Compound, Case, Functional, Remark, Result
melt-quenched amorphous InGaZnO₄ (quench rate 3 K/ps), "O atom (bonded to 1 In and 2 Ga; 2.99 Å from the defect) at an O vacancy holding one H (charge -1; as H on metal; the missing O was bonded to 2 Ga and 2 Zn; nearest metals Ga at 1.6 Å, Zn at 1.7 Å, Zn at 2.0 Å, Ga at 2.5 Å and Zn at 3.4 Å)", LAK on r2SCAN geometries, "such values missed their lab check; a learned potential made the glass; it may ionize in a larger cell; metals trap two of the electrons, and in HSE06 such forms are almost never as stable as charge +1", NQCC C_Q for ¹⁷O 4.81 MHz
hydroxylated (0001) surface of hexagonal La₂O₃ with 10.0 OH groups per nm², "reaction OH* + aniline → NHPh* + H2O (surface group's replacement), 1.20 nm² supercell", rev-vdW-DF2//r2SCAN+rVV10, not checked against measurements; a higher saddle may lie on the way; a more strongly bound state lies off this path; the barrier may be largely the molecule's release from another site; the product isn't quite the equation's; the saddle covers only part of the step; the saddle may be that of another motion, "activation barrier relative to the adsorbed state 0.91 eV; ΔE‡_overall, largest rise from any state to a subsequent one, desorption step included 1.41 eV"
Ir(111)-(2×2) with 0.25 ML of O in fcc sites, "surface Ir atom (bonded to 9 Ir, and to Si of the adsorbate; 1.2 Å below the adsorbate-free surface's top heavy atom) beside reacted SiBr4 (split into Br2Si (on Ir and O) and 2 × Br (on Ir)), adsorbate coverage of 0.98 per nm²", PBEsol ΔSCF on r2SCAN+rVV10 geometries, "its lab check passed, but had no case like this; other products may be lower", "Ir 4f7/2 core-level binding energy (CLBE, Fermi-level reference, aligned to one measured peak) 60.52 eV; binding energy offset of the iridium 4f7/2 photoemission peak from the substrate's own peak -0.29 eV"
the aqueous cleavage of the W-O bond of WO2(OH)-OWO2OH (a cluster model of WO3) by F⁻, "4 further explicit waters, etchant at 1 mol/L, a path on which the metal first binds the new group", ωB97M-V/SMD//B3LYP-D4, "this method missed its lab check; the metal has fewer neighbors than in many solids, so may react far more easily than its film; the metal may hold too few waters; ωB97M-V's barriers on metals are below measured ones; forms with a further bridge, which can be much lower, were left out", "Gibbs free energy barrier at 25 °C (largest rise from the reactants or any preceding minimum) 42.3 kJ mol⁻¹; log₁₀(k_TST/s⁻¹) per bond (25 °C, [etchant] = 1 M) 5.4"
PH₂* → PH* + H* on the Mo/Si-terminated (110) surface of tetragonal MoSi₂, -, harmonic transition-state theory on rev-vdW-DF2, this method missed its lab check on barriers; the saddle is mainly another motion than the bond's breaking, "log10 of the rate constant of the forward reaction in s⁻¹ at 200 °C 7.6; log10 of the rate constant of the forward reaction in s⁻¹ at 300 °C 8.7; log10 of the rate constant of the forward reaction in s⁻¹ at 400 °C 9.5; log10(k_rev/s⁻¹) at 300 °C, per site at unit coverages 4.7"
InGaZnO₄ (space group R3m) with 4% Sn substitution on the Zn sublattice (4.9×10²⁰ cm⁻³), "host crystal with unmixed Ga and Zn layers at its undoped r2SCAN lattice constants, regularly spaced neutral dopants, without spin-orbit effects", DFT (r2SCAN), the same calculation in HSE06 missed its lab check, E_F − E_VBM 2.742 eV; blue shift of the absorption edge 0.999 eV
reaction NiCp(NO)* → Ni(Cp)* + NO* on Al/Ni-terminated NiAl(110) precovered with 6.4 CH3 per nm², supercell area of 0.94 nm², harmonic transition-state theory on optB88-vdW//rev-vdW-DF2, "the same calculation in rev-vdW-DF2 missed its lab check on clean surfaces' barriers; the saddle has no imaginary mode on a rigid slab; may be too fast, as any rise to the separated fragments isn't counted", "log10 of the rate constant of the forward reaction in s⁻¹ at 200 °C 4.7; log10 of the rate constant of the forward reaction in s⁻¹ at 300 °C 6.1; log10 of the rate constant of the forward reaction in s⁻¹ at 400 °C 7.1; log10 of the reactive uptake coefficient at 300 °C, excluding site blocking by the layer 0.0"
intermediate formed when W(CH₃)₆ undergoes gas-phase ligand exchange with Zn(C₂H₅)₂ to yield W(C₂H₅)(CH₃)₅ and Zn(C₂H₅)(CH₃), "spin multiplicity 1, containing both the breaking and the forming bonds", PBE0-D3(BJ)//ωB97X-D3(BJ), not checked against measurements, 298 K enthalpy referenced to the isolated reactants -2.0 kJ mol⁻¹
the reaction Si3H8* → SiH3SiHSiH3* + H* on Si-terminated Mo3Si(110) precovered with 3.7 PF3 per nm², 1.35 nm² cell, RPBE//rev-vdW-DF2, "not checked against measurements; the layer rearranges into a higher form than its reference, and a lower one may exist", energy of reaction with all species adsorbed separately -0.29 eV
clean Ge(001)-2×1, "reaction Si3H8(g) → Si3H7* + H* (dissociative adsorption) at neighbouring atoms of two dimers in one row (bare Ge and bare Ge), 2.56 nm² cell", r2SCAN+rVV10, this method missed its lab check on barriers, activation barrier relative to the adsorbed state 0.56 eV; apparent barrier referenced to separated reactants -0.22 eV; reverse barrier 1.58 eV; overall energy barrier (largest rise from any state to a later one) 0.56 eV
H₂O adsorbed on the MeCp-precovered Ru(0001) surface (1.9 MeCp/nm²), supercell area of 1.59 nm², RPBE//rev-vdW-DF2, the same calculation in rev-vdW-DF2 missed its lab check on clean surfaces, adsorbate binding energy (negative = attractive) -0.05 eV
H adatom on Rh(111) already carrying 5.0 I atoms/nm², supercell area of 1.01 nm², rev-vdW-DF2, this method missed its lab check on clean surfaces, "ΔE_form, H₂(g) reference -0.35 eV; adsorption energy penalty vs. the clean surface (positive = weaker binding) 0.17 eV"